Computed values

| compound | symmetry | theory | remark | ΔEf [eV/atom] |
|---|---|---|---|---|
| WReS2Te2 | P3m1 | rVV10 | - | -0.18 |
| antiperovskite Y3InC | - | SCAN | doubtful: it includes the strain energy of another functional's geometry | -0.75 |
| AuGaSeTe | P3m1 | PBE+D3(BJ) | - | -0.03 |
| ordered ZnS0.5Se0.5 | P3m1 | PET-OMat-S+D3(BJ) (machine-learned potential) | - | -0.75 |
| NbPdSi2 | Pmma | PET-OMat-S (machine-learned potential) | - | -0.42 |
| TiVSi4 | Amm2 | PET-OMat-S (machine-learned potential) | - | -0.43 |
| AlSc2N3 | Immm | LDA | - | -2.24 |
| Pb2Si | Imm2 | GGA-PBE | - | 0.40 |